Computed values

formula & symmetry & theory & density of states within about 0.4 eV of the Fermi energy [states/eV per atom] & unscreened plasma energy averaged over polarisation directions [eV] & orientation-averaged ρλ product [10⁻¹⁶ Ω m²] & enthalpy of mixing ΔH_mix with respect to pure Fm3̄m platinum and Fm3̄m rhodium [meV atom⁻¹] \\
\hline
Rh3Pt & Pm-3m & PBEsol & 1.487 & 9.237 & 3.402 & -15.86 \\